Simulation summary

* Ti<sub>2</sub>FeIr(110) surface in P4/mmm, No. 123, 6.3 Å slab: DFT-r2SCAN (remark: doubtful) net magnetic moment 0.20 μB/atom
* V<sub>3</sub>Cr<sub>3</sub>Pd<sub>2</sub> in R32, No. 155: PBEsol+DMFT largest lasting moment of a d shell in the paramagnet 0.938 μB, largest instantaneous moment of a d shell 2.269 μB, mass enhancement of the quasiparticles 1.669